Cu2Ti3CrS8 (space group R-3m), Sb substituting for S (next to 1 Cu and 3 Ti), 1 in 16 by DFT-r2SCAN (remark: not the ground state) -> lattice parameter a 7.034 Å, cell length c 17.68 Å, mean dopant–neighbour distance over the 4 closest atoms 2.647 Å, relative change in volume per atom 2.334 %
SnGe7C2 (space group I-4m2) by DFT-r2SCAN -> lattice parameter a 3.725 Å, cell length c 27.57 Å
wurtzite beryllium monoxide, Si_Be, site fraction 1/24 by DFT-r2SCAN -> lattice parameter a 2.709 Å, cell length c 4.510 Å, mean dopant–neighbour distance over the 4 closest atoms 1.942 Å, relative change in volume per atom 4.137 %
NbTiPb2O6 (space group #123), Sb_Pb, site fraction 1/8 by DFT-r2SCAN -> lattice parameter a 4.020 Å, cell length c 7.999 Å, mean dopant–neighbour distance over the 12 closest atoms 2.788 Å, relative change in volume per atom 0.927 %
IrZr3N (space group #63), Sn_Zr (15-fold site), site fraction 1/18 by DFT-r2SCAN -> lattice parameter a 3.386 Å, lattice constant b 11.52 Å, cell length c 8.718 Å, mean dopant–neighbour distance over the 2 closest atoms 2.725 Å, relative change in volume per atom 0.271 %
Al2Zn3S5Se (space group #146) by DFT-r2SCAN -> lattice parameter a 6.631 Å, cell length c 18.37 Å
Al5PSb4 (space group #160) by DFT-r2SCAN -> lattice parameter a 4.272 Å, cell length c 52.35 Å
BaCa6 (space group R-3) by DFT-PBEsol -> lattice parameter a 16.45 Å, cell length c 3.796 Å, volumetric mass density 2.115 g/cm^3, average nearest-neighbor distance 3.750 Å, minimum atomic pair distance r_min 3.742 Å
Mo3TiTe8 (space group #187) by r2SCAN+rVV10 -> lattice parameter a 3.589 Å, cell length c 28.18 Å
Zn2HgTe3 (space group #9), As_Te (site 2 of 3), As doping level: 16.7% by DFT-r2SCAN -> lattice parameter a 7.530 Å, lattice constant b 13.10 Å, cell length c 7.554 Å, mean dopant–neighbour distance over the 4 closest atoms 2.457 Å, relative change in volume per atom -4.360 %
NbW6Mo (space group Cmmm), Hf substituting for W (site 2 of 3), 1 in 24 by DFT-r2SCAN -> lattice parameter a 6.371 Å, lattice constant b 9.036 Å, cell length c 4.503 Å, mean dopant–neighbour distance over the 8 closest atoms 2.802 Å, relative change in volume per atom 0.737 %
Al7NiRu6 (space group #148), Ge_Al (next to 1 Ni and 7 Ru), site fraction 1/14 by DFT-r2SCAN -> lattice parameter a 11.11 Å, cell length c 5.134 Å, mean dopant–neighbour distance over the 8 closest atoms 2.545 Å, relative change in volume per atom 0.019 %
TaScN2 (space group #194), vanadium substitutional on scandium, site fraction 1/8 by DFT-PBEsol -> lattice parameter a 3.036 Å, cell length c 10.50 Å, mean dopant–neighbour distance over the 6 closest atoms 2.151 Å, relative change in volume per atom -0.960 %
In4CdMgO8 (space group #12), Ti_In (6-fold site), site fraction 1/8 by DFT-r2SCAN -> lattice parameter a 10.92 Å, lattice constant b 6.403 Å, cell length c 6.328 Å, mean dopant–neighbour distance over the 6 closest atoms 2.008 Å, relative change in volume per atom -1.065 %
NaCl-type stannous telluride, Mo_Sn, site fraction 1/16 by DFT-r2SCAN -> lattice parameter a 6.335 Å, mean dopant–neighbour distance over the 6 closest atoms 2.974 Å, relative change in volume per atom -1.679 %
FeNaK2O3 (space group #67), F_O (next to 1 Fe), site fraction 1/12 by DFT-HSE06 -> lattice parameter a 6.253 Å, lattice constant b 11.14 Å, cell length c 6.731 Å, mean separation between the doped site and its nearest neighbour (NN) 2.258 Å, relative change in volume per atom 2.415 %